With rev-vdW-DF2//r2SCAN+rVV10, we obtain for (cyclopentadienyl)tris(dimethylamido)zirconium adsorbed on a full inhibitor layer of aniline (bound by aniline → C6H6N* + ½ H2; 4.5 per nm²) on TiN (100), bare (A = 1.78 nm² per cell) (remark: not checked against measurements; its electronic state is in doubt) an adsorption energy of the intact molecule, negative when bound of -0.52 eV.
With RPBE//r2SCAN+rVV10, we obtain for the reaction Ru(dmbd)(CO)3 → Ru(dmbd)(CO)2* + CO* (Ru(dmbd)(CO)3 = tricarbonyl(2,3-dimethylbutadiene)ruthenium) on bare NiSi(010), in the setting Pnma, whose b is the shortest axis (1.13 nm² cell) (remark: not checked against measurements; the slab has a lower form) an energy of the adsorbed products relative to the separated reactants of -0.20 eV.
With r2SCAN+rVV10, we obtain for the reaction 2 PC8H18O3* → P2C16H34O5* + H2O* at a full inhibitor layer of octylphosphonic acid (bound by OctPO3H2 → PC8H18O3* + ½ H2; 5.7 per nm²) on clean ruthenium (0001) surface (A = 1.57 nm² per cell) (remark: the reference surface relaxed to a lower form) a Bader charge of the reacting Ru atom at the transition state of 0.15 e, a Bader charge of the reacting P atom at the transition state of 3.19 e and a Bader charge of the reacting O atom at the transition state of -1.22 e.
Calculations on the reaction O-[C2H6ClSi]* + HfCl4 → O-HfCl3* + [C2H6ClSi]Cl at a full inhibitor layer of dichlorodimethylsilane (bound by SiMe2Cl2 + H* → SiC2H6Cl* + HCl; 3.3 per nm²), less one molecule per cell, on amorphous HfO2 with 6.7 OH per nm² (1.19 nm² cell) with rev-vdW-DF2//r2SCAN+rVV10 (remark: not checked against measurements; one patch of a glass that a learned potential made; other bonds change too) yield an energy of the adsorbed products relative to the separated reactants of -0.04 eV and a ΔE, separated reactants → separated products of -0.26 eV.
Calculations on the reaction MoH(C5H5)2* + H2 → MoH2(C5H5)2* + H* (with that H on an atom that held the fragment, and then MoC10H12 leaves to the gas) on β-Si3N4(0001) with 6.0 OH and 6.0 NH per nm², carrying the product of O-H* + MoCp2H2 → O-MoH(C5H5)2* + H2 (1.50 nm² cell, gas at 10 Pa) with transition-state theory on r2SCAN+rVV10 (remark: not checked against measurements; an upper limit; the slab has a lower form) yield a log10(net TOF / s⁻¹) at 150 °C, without competing reactions of -13.8, a log10(net TOF / s⁻¹) at 250 °C, without competing reactions of -10.6, a log10(net TOF / s⁻¹) at 350 °C, without competing reactions of -8.4 and a log10(net TOF / s⁻¹) at 450 °C, without competing reactions of -6.8.
With transition-state theory on rev-vdW-DF2//r2SCAN+rVV10, we obtain for the reaction RuCpEt(CO)2 → C9H9O2Ru* + H* (by C-H scission; RuCpEt(CO)2 = dicarbonyl(cyclopentadienyl)(ethyl)ruthenium) on disordered RuO2 layer on Ru(0001), with 3.8 OH per nm² (a model of ruthenium's native oxide) (1.57 nm² cell, gas at 10 Pa) (remark: this method missed its lab check on sticking probabilities; its electronic state is in doubt; one patch of a glass that a learned potential made; the product can fall back, so it assumes a further step that takes 1 s) a log10(net TOF / s⁻¹) at 150 °C, without competing reactions of 0.8, a log10(net TOF / s⁻¹) at 250 °C, without competing reactions of -2.2, a log10(net TOF / s⁻¹) at 350 °C, without competing reactions of -4.2 and a log10(net TOF / s⁻¹) at 450 °C, without competing reactions of -5.6.
Calculations on the reaction O-[C5H13O2Si]* + HfCl4 → O-HfCl3* + [C5H13O2Si]Cl at a full inhibitor layer of trimethoxy(propyl)silane (bound by Si(nPr)(OMe)3 + H* → SiC5H13O2* + CH4O; 2.0 per nm²) on amorphous WO3 with an OH density of 4.1 nm⁻², as a model of native W oxide (10 Pa gas pressure, 1.46 nm² cell) with transition-state theory on ωB97M-V//r2SCAN+rVV10 (remark: not checked against measurements; from a constrained structure, not a true saddle; one patch of a glass that a learned potential made; with estimated vibrations) yield a log10 of the first-order rate constant for reaction of the adsorbed species, in s⁻¹, at 250 °C of -9.7.
With HSE06-D3(BJ)//r2SCAN+rVV10, we obtain for the reaction O-H* + MoF6 → O-MoF5* + HF on GaN(0001) with three OH and one H2O per four surface Ga atoms (A = 1.05 nm² per cell) (remark: not checked against measurements; the polar slab has an unscreened field; the slab has a lower form) an energy of the adsorbed products relative to the separated reactants of -1.42 eV, a ΔE, separated reactants → separated products of -0.60 eV, a reaction energy from the separated reactants to the separated products, with the surface annealed of -1.05 eV and an energy required to desorb the gaseous product of 0.82 eV.
With transition-state theory on optB88-vdW//r2SCAN+rVV10, we obtain for HfCl4 adsorbed on a full inhibitor layer of imidazole (bound by imidazole → C3H3N2* + ½ H2; 6.1 per nm²), less one molecule per cell, on clean copper (111) surface (10 Pa gas pressure, 1.48 nm² cell) (remark: not checked against measurements; with estimated vibrations) a log10(θ) at adsorption-desorption equilibrium for the intact molecule, 250 °C, reactions ignored of -4.3.
With transition-state theory on rev-vdW-DF2//r2SCAN+rVV10, we obtain for the reaction N-H* + MoOCl4 → N-MoOCl3* + HCl on SiO2(101) (α-cristobalite, NH2 coverage 4.9 nm⁻²) (10 Pa gas pressure, 1.63 nm² cell) (remark: not checked against measurements; the adsorbed by-product has given its proton to another atom; the slab has a lower form; the surface is metastable, as it has a lower form) an Arrhenius activation energy for product desorption into the gas phase at 250 °C of 0.81 eV and a log10 of the first-order rate constant for desorption of the gaseous product in s⁻¹ at 250 °C of 8.7.
Calculations on the reaction C2H5O* + H2O → EtOH + OH* at a full inhibitor layer of ethanol (bound by EtOH + OH* → C2H5O* + H2O; 4.5 per nm²) on hydroxylated m-ZrO2(-111) with 4.5 × 10¹⁴ bridging OH/cm² (A = 1.33 nm² per cell) with rev-vdW-DF2//r2SCAN+rVV10 (remark: r2SCAN+rVV10 missed its lab check on layers' densities and losses; other bonds change too) yield a ΔE, separated reactants → separated products of 0.26 eV and an energy required to desorb the gaseous product of 0.55 eV.
Calculations on the reaction LaCp3 → C15H14La* + H* (by C-H scission; LaCp3 = tris(cyclopentadienyl)lanthanum) at a full inhibitor layer of butanethiol (bound by BuSH → C4H9S* + ½ H2; 6.1 per nm²), less one molecule per cell, on bare W(110) (1.48 nm² cell, gas at 10 Pa) with transition-state theory on r2SCAN+rVV10 (remark: not checked against measurements; from a constrained structure, not a true saddle; the inhibitors move aside, over an unknown barrier; the reference layer relaxed to a lower form; the top may be a constrained point on the way into the layer; with estimated vibrations) yield an Arrhenius activation energy for reaction from the adsorbed state (250 °C) of 3.75 eV, a log10 of the forward prefactor in s⁻¹ at 250 °C, with the adsorbed state as the initial state of 11.0, a log10 of the first-order rate constant for reaction of the adsorbed species, in s⁻¹, at 250 °C of -25.1 and a log10 of the reaction probability at 250 °C of -36.1.
Calculations on the reaction C4H9S* → C4H8 + S* + H* at a full inhibitor layer of butanethiol (bound by BuSH → C4H9S* + ½ H2; 5.0 per nm²) on Mo(110) with a (2×1) array of threefold-coordinated O adatoms at a coverage of 0.5 ML (A = 1.82 nm² per cell) with transition-state theory on rev-vdW-DF2//r2SCAN+rVV10 (remark: r2SCAN+rVV10 missed its lab check on layers' densities and losses; with estimated vibrations) yield an Arrhenius activation energy in the forward direction at 250 °C of 1.24 eV, a log10 of the forward rate constant in s⁻¹ at 250 °C of 1.1, a decadic logarithm of the reverse reaction rate constant, k in s⁻¹, at 250 °C of 3.9, an Arrhenius activation energy for product desorption into the gas phase at 250 °C of 0.61 eV and a log10 of the first-order rate constant for desorption of the gaseous product in s⁻¹ at 250 °C of 11.7.
With optB88-vdW//r2SCAN+rVV10, we obtain for bis(tert-butylimido)bis(dimethylamido)molybdenum adsorbed on bare cubic TaN(100), distorted (1.54 nm² cell) (remark: not checked against measurements; a structure isn't fully relaxed; its electronic state is in doubt; the adsorbed molecule has a nearly broken bond; the ideal slab's distortion is peculiar to this cell) an adsorption energy of the intact molecule, negative when bound of -6.05 eV.
Calculations on the reaction MoO2Cl2 → MoOCl2(H)* + O* (in which the surface's Si-Ge bond parts, with what it took from the surface in brackets) at a full inhibitor layer of (dimethylamino)trimethylsilane (bound by SiMe3(NMe2) + H* → SiC3H9* + C2H7N; 3.3 per nm²), less one molecule per cell, on Si-OH/Ge-H-terminated Si0.5Ge0.5(100), every dimer having OH on its Si and H on its Ge, on alternate sides of the row (10 Pa gas pressure, 1.22 nm² cell) with transition-state theory on rev-vdW-DF2//r2SCAN+rVV10 (remark: not checked against measurements; a structure isn't fully relaxed; from a constrained structure, not a true saddle; one random arrangement of the alloy; other bonds change too; the product can fall back, so it assumes a further step that takes 1 s; with estimated vibrations) yield a log10(net TOF / s⁻¹) at 250 °C, without competing reactions of -8.6, a log10(net TOF / s⁻¹) at 400 °C, without competing reactions of -8.6 and a log10(net TOF / s⁻¹) at 550 °C, without competing reactions of -9.6.
With transition-state theory on rev-vdW-DF2//r2SCAN+rVV10, we obtain for the reaction Si-H* + MoCl5 → Si-Cl* + MoHCl4 on Si(100)-(2×1), with one OH and one H on each dimer, and every OH on the same side of the row (1.18 nm² cell, gas at 10 Pa) (remark: this method missed its lab check on sticking probabilities; a lower path may exist; a lower, reacted state exists; includes a surface proton's move; with estimated vibrations) a log10(net TOF / s⁻¹) at 150 °C, without competing reactions of -0.6, a log10(net TOF / s⁻¹) at 250 °C, without competing reactions of 1.8, a log10(net TOF / s⁻¹) at 350 °C, without competing reactions of 1.6 and a log10(net TOF / s⁻¹) at 450 °C, without competing reactions of 1.3.
With HSE06-D3(BJ)//r2SCAN+rVV10, we obtain for the reaction C4H12NOSi* + H2O → C4H13NOSi + OH* at a full inhibitor layer of bis(dimethylamino)dimethylsilane (bound by SiMe2(NMe2)2 + H* → SiC4H12N* + C2H7N; 2.0 per nm²) on amorphous MoO3 with 4.1 OH per nm² (a model of molybdenum's native oxide) (1.46 nm² cell) (remark: r2SCAN+rVV10 missed its lab check on layers' densities and losses; one patch of a glass that a learned potential made) a ΔE, separated reactants → separated products of 0.97 eV.
With r2SCAN+rVV10, we obtain for the reaction Hf(NMe2)4 → Hf(NMe2)3* + NMe2* (Hf(NMe2)4 = tetrakis(dimethylamido)hafnium) on bare (001) surface of tetragonal β-Mo2N-type W2N (A = 1.46 nm² per cell) (remark: this method missed its lab check on barriers; the saddle may be that of another motion; the slab has a lower form) an energy barrier with respect to the adsorbed state of 0.52 eV and a transition-state energy relative to the separated reactants of -4.35 eV.
Calculations on the reaction [C6H5N]H* + MoCl5 → [C6H5N]MoCl4* + HCl at a full inhibitor layer of aniline (bound by aniline + OH* → C6H6N* + H2O; 4.9 per nm²) on hydroxyl-covered wurtzite ZnO(0001) (bridging OH coverage 5.6 nm⁻²) (10 Pa gas pressure, 1.44 nm² cell) with transition-state theory on optB88-vdW//r2SCAN+rVV10 (remark: not checked against measurements; from a constrained structure, not a true saddle; the polar slab has an unscreened field; with estimated vibrations) yield a log10 of the reaction probability at 400 °C of -31.6.
With r2SCAN+rVV10, we obtain for HfCl4 adsorbed on a full inhibitor layer of (dimethylamino)trimethylsilane (bound by SiMe3(NMe2) → SiC5H14N* + ½ H2; 2.0 per nm²), less one molecule per cell, on clean rhodium (111) surface (A = 0.99 nm² per cell) (remark: r2SCAN+rVV10's magnetism here may be an artefact) a shortest Cl–Rh distance between the molecule and the surface (Cl in the molecule, Rh in the surface) of 2.42 Å, a shortest Hf–Rh distance between the molecule and the surface (Hf in the molecule, Rh in the surface) of 2.49 Å, an elevation of the precursor's Hf above the highest non-hydrogen atom of the undisturbed layer of -2.5 Å and a q_Bader of the adsorbed molecule of -0.24 e.
Calculations on the reaction Ru(tmm)(CO)3 → C7H5O3Ru* + H* (by C-H scission; Ru(tmm)(CO)3 = tricarbonyl(trimethylenemethane)ruthenium) on NiAl (110), bare (A = 0.92 nm² per cell) with r2SCAN+rVV10 yield a Bader charge of the reacting Ni atom at the transition state of -1.12 e, a Bader charge of the reacting Al atom at the transition state of 1.92 e, a Bader charge of the reacting C atom at the transition state of -0.72 e and a Bader charge of the reacting H atom at the transition state of -0.10 e.
Calculations on the initial uptake of tris(acetylacetonato)ruthenium with no inhibitor on bare Ru(0001) surface relative to amorphous HfO2 with 6.7 OH nm⁻² (precursor partial pressure 10 Pa) with transition-state theory on optB88-vdW//r2SCAN+rVV10 (no better than guessing on published processes) (remark: r2SCAN+rVV10 missed its lab check on sticking probabilities; first steps on ideal surfaces, not a film's selectivity; one patch of a glass that a learned potential made; the limits are for a further step that takes 1 s or no time; this approach missed its lab check on selectivity; uptake on Ru(0001) may be too high) yield a log10 uptake-rate ratio, Ru(0001) over HfO2, at 150 °C (lower bound) of 0.0 and an orders of magnitude by which uptake on Ru(0001) is faster than on HfO2 at 150 °C, upper limit of 4.9.
Calculations on methoxo(methyl)bis(methylcyclopentadienyl)hafnium adsorbed on OH-passivated 4H-SiC(0001) (one Si–OH bond per topmost Si) (A = 0.98 nm² per cell) with r2SCAN+rVV10 (remark: on the hexagonally stacked one of this polytype's two terraces) yield a shortest H–O distance between the molecule and the surface (H in the molecule, O in the surface) of 2.31 Å and a q_Bader of the adsorbed molecule of 0.02 e.